Task: estimate the r2SCAN result for Cu3 S4 Sb1 (No. 215) (-1% biaxial strain in the (110) plane).
Answer: density ρ 4.313 g/cm3, mean NN distance 2.390 Å, largest S–ligand distance in the first coordination shell 2.434 Å and out-of-plane strain normal to (110) 0.787 %
In experiments on unstrained Cu3 S4 Sb1 (famatinite, I-42m), the density is 4.52 g/cm³.

Task: estimate the r2SCAN+D3(BJ) result for As2O3 (P21/m).
Answer: density ρ 4.183 g/cm3, mean NN distance 1.801 Å, cell length a 6.430 Å, unit cell dimension b 7.534 Å, lattice constant c 6.765 Å and angle between the a and c axes of the conventional cell 106.5 deg
In the lab, As2O3 (amorphous) shows a density of 3.7026 g/cm³.

Task: estimate the r2SCAN result for SrZn6 (P4/mmm) (remark: doubtful).
Answer: density ρ 5.782 g/cm3 and mean NN distance 2.607 Å

Task: estimate the HSE06 result for F1 Ge1 K1 O3 Pb1 (No. 187).
Answer: density ρ 4.628 g/cm3, mean NN distance 2.040 Å, cell length a 5.853 Å, lattice constant c 4.667 Å and average nearest-neighbor distance at the 6-coordinate K site 2.885 Å

Task: estimate the PBEsol result for Ca2CuAgNiO2S2 (I-4m2).
Answer: density ρ 5.199 g/cm3, mean NN distance 2.300 Å, cell length a 3.788 Å, lattice constant c 18.09 Å and average nearest-neighbor distance at the 4-coordinate Ni site 1.894 Å

Task: estimate the r2SCAN result for Bi1 In9 Ni5 (No. 157).
Answer: density ρ 8.540 g/cm3, mean NN distance 2.649 Å, cell length a 7.705 Å, lattice constant c 5.808 Å and average nearest-neighbor distance at the 11-coordinate Bi site 3.266 Å

Task: estimate the r2SCAN result for Ba3 Fe2 Ge1 O9 (No. 164).
Answer: density ρ 6.721 g/cm3, mean NN distance 2.121 Å, cell length a 5.569 Å, lattice constant c 6.810 Å and average nearest-neighbor distance at the 6-coordinate Ge site 1.944 Å

Task: estimate the HSE06 result for ordered Ba0.5Ca0.5SnO3 (No. 155).
Answer: density ρ 6.353 g/cm3, mean NN distance 2.150 Å, cell length a 5.740 Å, lattice constant c 14.04 Å and average nearest-neighbor distance at the 3-coordinate Ca site 2.409 Å

Task: estimate the HSE06 result for Al1 Cr1 La2 O6 (No. 123) (remark: not the ground state).
Answer: density ρ 6.737 g/cm3, mean NN distance 2.050 Å, cell length a 5.394 Å, lattice constant c 3.835 Å and average nearest-neighbor distance at the 12-coordinate La site 2.702 Å

Q: What does r2SCAN give for Be2 Hg3 S1 Se4 (No. 160)?
A: The density ρ is 6.804 g/cm3, the mean NN distance is 2.372 Å, the cell length a is 3.995 Å, the lattice constant c is 51.27 Å and the average nearest-neighbor distance at the 4-coordinate Be site is 2.333 Å.

Task: estimate the r2SCAN result for BeAg2GeSe4 (Aem2).
Answer: density ρ 5.444 g/cm3, mean NN distance 2.327 Å, cell length a 8.285 Å, unit cell dimension b 8.282 Å and lattice constant c 10.90 Å

Task: estimate the r2SCAN result for CoP2 (Pa-3).
Answer: density ρ 5.072 g/cm3, mean NN distance 2.205 Å, cell length a 5.409 Å and average nearest-neighbor distance at the 6-coordinate Co site 2.258 Å
Measurements on CoP2 (monoclinic, P21/c) find a density of 5.08 g/cm³ (300 K).

Q: What does r2SCAN give for Mg1 Si1 Zn1 (No. 194)?
A: The density ρ is 3.658 g/cm3, the mean NN distance is 2.568 Å, the cell length a is 4.075 Å, the lattice constant c is 7.435 Å and the average nearest-neighbor distance at the 3-coordinate Si site is 2.353 Å.

Q: What does r2SCAN give for Bi2 Cd1 Ga1 (No. 225)?
A: The density ρ is 9.389 g/cm3, the mean NN distance is 3.254 Å, the cell length a is 7.516 Å and the average nearest-neighbor distance at the 8-coordinate Cd site is 3.254 Å.

Q: What does r2SCAN give for Zr6NiIn2 (P-62m)?
A: The density ρ is 7.128 g/cm3, the mean NN distance is 2.844 Å, the cell length a is 8.078 Å, the lattice constant c is 3.445 Å and the average nearest-neighbor distance at the 9-coordinate In site is 3.055 Å.

Q: What does r2SCAN give for Co2 Nb3 Ru1 Si3 (No. 156)?
A: The density ρ is 6.843 g/cm3, the mean NN distance is 2.443 Å, the cell length a is 3.934 Å, the lattice constant c is 10.54 Å and the average nearest-neighbor distance at the 8-coordinate Ru site is 2.517 Å.

Task: estimate the r2SCAN result for Ge1 S1 Se1 (No. 127).
Answer: density ρ 4.848 g/cm3, mean NN distance 2.453 Å, cell length a 6.026 Å, lattice constant c 6.930 Å and average nearest-neighbor distance at the 8-coordinate Ge site 2.931 Å
Measurements on Ge1 S1 Se1 (α) find a density of 4 g/cm³.

Task: estimate the PBEsol result for ordered CdSe0.5Te0.5 (No. 160).
Answer: density ρ 5.750 g/cm3, mean NN distance 2.696 Å, cell length a 4.452 Å, lattice constant c 43.55 Å and average nearest-neighbor distance at the 4-coordinate Cd site 2.727 Å

Q: What does r2SCAN give for C1 Hf4 N4 W1 (No. 107)?
A: The density ρ is 14.05 g/cm3, the mean NN distance is 2.224 Å, the cell length a is 3.172 Å, the lattice constant c is 22.69 Å and the average nearest-neighbor distance at the 6-coordinate W site is 2.252 Å.

Task: estimate the HSE06 result for CuAlSe2 (P63/mmc).
Answer: density ρ 4.697 g/cm3, mean NN distance 2.340 Å, cell length a 3.743 Å, lattice constant c 14.48 Å and average nearest-neighbor distance at the 4-coordinate Se site 2.479 Å
Experimentally, CuAlSe2 (chalcopyrite, I-42d) has a density of 4.69 g/cm³ (298 K).

Q: What does r2SCAN+D3(BJ) give for silicon(IV) oxide (No. 164)?
A: The density ρ is 3.560 g/cm3, the mean NN distance is 1.785 Å, the cell length a is 2.668 Å and the average nearest-neighbor distance at the 3-coordinate O site is 1.785 Å.
In the lab, SiO2 (hexagonal) shows a density of 2650 kg/m³, or 2.65 g/cm³ (298 K).

Task: estimate the PBEsol result for Br3 Cl2 Ge1 I1 Na2 (No. 8).
Answer: density ρ 3.479 g/cm3, mean NN distance 2.541 Å, cell length a 10.27 Å, unit cell dimension b 9.666 Å, lattice constant c 7.197 Å and angle between the a and c axes of the conventional cell 132.0 deg

Task: estimate the r2SCAN result for SrCaTeO5 (P1).
Answer: density ρ 4.403 g/cm3, mean NN distance 2.018 Å, cell length a 4.075 Å, unit cell dimension b 5.842 Å, lattice constant c 6.319 Å and average nearest-neighbor distance at the 5-coordinate Te site 1.925 Å

Task: estimate the r2SCAN result for Mg2AgAu3Cd10 (Cm).
Answer: density ρ 9.580 g/cm3, mean NN distance 2.822 Å, cell length a 11.16 Å, unit cell dimension b 9.441 Å, lattice constant c 6.414 Å and angle between the a and c axes of the conventional cell 106.2 deg